Within DFT-HSE06, the (100) face of tetragonal Cu4Ni4Rh (space group I4/mmm) (7.6 Å film) (remark: doubtful: the run may have ended in a false, metastable or unconverged electronic or spin state) is found to have a density of states within about 0.2 eV of the Fermi level of 0.202 states/eV per atom, a spin polarisation near the Fermi level of 7.64 % and a largest spin moment on one atom of 1.062 μB.
Within HSEsol, tetragonal PtMoTa2 (space group P4/mmm) is found to have a volume of 16 Å³ per atom.
Within DFT-HSE06, a neutral Zr-site vacancy (V(Zr)) (13-fold site) in monoclinic In5Zn2Zr4 (space group P2/m) (33-atom cell) is found to have a density of states within about 0.4 eV of the Fermi level of 0.385 states/eV per atom.
A Zr-for-vanadium substitution (Zr(V)) in A15 IrV3 (space group Pm-3n) (1 in 24) was studied in N12 (remark: doubtful: it includes the strain energy of another functional's geometry), where its substitution energy equals 0.7 eV.
Within r2SCAN+D3(BJ), orthorhombic V2WNbS8 (space group Imm2) is found to have a density of states within about 0.4 eV of the Fermi level of 0.326 states/eV per atom, a spin polarisation near the Fermi level of -8.99 % and a largest spin moment on one atom of 0.993 μB.
The (110) face of tetragonal Co2HfSc (space group P4/mmm) (6.6 Å film) was studied in DFT-PBEsol (remark: doubtful), where its density of states within about 0.2 eV of the Fermi level equals 0.761 states/eV per atom.
Within HISS, the (100) face of tetragonal W8V (space group I4/mmm) (14.1 Å film) is found to have a density of states within about 0.2 eV of the Fermi level of 0.482 states/eV per atom.
The (10-10) face of hexagonal In2Ni3 (space group P6_3/mmc) (9.0 Å film) was studied in r2SCAN+rVV10, where its density of states within about 0.2 eV of the Fermi level equals 0.605 states/eV per atom.
The (10-10) surface of β-Nb2C (space group P-31m) (6.2 Å film) was studied in PBEsol+DMFT, where its largest lasting moment of a d shell in the paramagnet equals 0.102 μB, its largest instantaneous moment of a d shell equals 1.688 μB and its mass enhancement of the quasiparticles equals 1.093.
The (010) face of orthorhombic Bi2O3 (space group Pbcn) (10.4 Å film) was studied in DFT (LDA), where its electron affinity equals 2.8 eV.
A neutral O-site vacancy (V(O)) (site 1 of 2) in monoclinic HCrO2 (space group Cc) (32-atom cell) was studied in GW (G0W0@r2SCAN), where its calculated widest gap near the Fermi level equals 2.839 eV and its calculated gap between filled and empty levels equals 2.839 eV. When HCrO2 (phase not stated) is measured, the optical gap is 3.0 eV (n-type inner layer of passive film on Cr, pH 8.5 buffer, photocurrent spectroscopy).
Zr substituting for Ti (14-fold site) in Ti10Sn7 (space group P-31m) (1 in 20) was studied in r2SCAN+SOC, where its substitution energy equals -0.1 eV.
Within HSEsol, the (100) surface of RbO2F2 (space group C2/m) (13.3 Å film) (remark: doubtful: it includes the strain energy of another functional's geometry) is found to have a surface energy of -0.1 J/m².
The (100) face of tetragonal ordered Sc0.2In0.8N (space group I4/m) (14.6 Å film) was studied in DFT-HSE06, where its calculated smallest direct gap equals 1.441 eV.
Within DFT-r2SCAN, a neutral Sn-site vacancy (V(Sn)) (6-fold site) in hexagonal Sn4Ir6La (space group P-6m2) (33-atom cell) is found to have a density of states within about 0.4 eV of the Fermi level of 0.534 states/eV per atom.
The (110) face of tetragonal CsClF (space group I4/mmm) (12.0 Å film) was studied in HISS (remark: doubtful: it includes the strain energy of another functional's geometry), where its surface energy equals 0.1 J/m².
The (110) face of tetragonal Cu4NiPt5 (space group P4/mmm) (7.7 Å film) was studied in HSE12, where its net magnetic moment equals 0.2 μB per atom.
Within DFT-HSE06, Sr2PbSnO6 (space group P21/c) is found to have a formation energy of -2.0 eV per atom.
A Ta-for-Y substitution (Ta(Y)) (13-fold site) in tetragonal AuIr3Y4 (space group P4/mmm) (6.25% Ta) was studied in DFT-r2SCAN, where its lattice constant a equals 3.421 Å, its lattice constant c equals 14.04 Å, its mean distance from the doped site to its 13 nearest neighbours equals 3.035 Å and its change in volume per atom equals -0.847 %.
A Si-for-As substitution (Si(As)) (site 2 of 2) in orthorhombic Cs2As3 (space group Fmmm) (1 in 18) was studied in SevenNet-l3i5 (machine-learned potential), where its substitution energy equals 0.7 eV.
The (010) face of orthorhombic GaAgS2 (4.0 Å film) was studied in HISS, where its electron affinity equals 3.2 eV.
The (100) surface of Pd3Ni (space group I4/mmm) (5.7 Å film) was studied in PBEsol+DMFT, where its largest lasting moment of a d shell in the paramagnet equals 0.917 μB and its largest instantaneous moment of a d shell equals 1.057 μB.
Within DFT-PBEsol, the (10-10) face of trigonal Ga2Pt2ScSr (space group P-3m1) (11.4 Å film) is found to have a density of states within about 0.2 eV of the Fermi level of 0.704 states/eV per atom.
Within AM05, the (100) face of tetragonal NbRbCs2OF5 (space group I4mm) (13.3 Å film) (remark: doubtful: the average over energy may be far from the value at the Fermi level itself, and can even change the other way) is found to have a density of states within about 0.2 eV of the Fermi level of 0.544 states/eV per atom.